Compound  Symmetry  Theory  Formation energy [eV per atom]
Hf1 Ni1 Sc1 Si2  C2/m, #12  r2SCAN  -0.9
Cr1 K1 Se2  R3m, #160  r2SCAN  -1.1
Ga2 In1 Ir1  Cmcm, #63  r2SCAN  -0.4
Fe1 Ni1 Zr6  Amm2, #38  r2SCAN  -0.1
Ba2CdBiSb  Cmc21  r2SCAN+rVV10  -1.0
Cr1 Ni6 V1  Pmm2, #25  r2SCAN  -0.1
Cu2 P2 U1  P-3m1, #164  r2SCAN  -0.7
V3RhC  C2/m  r2SCAN  -0.4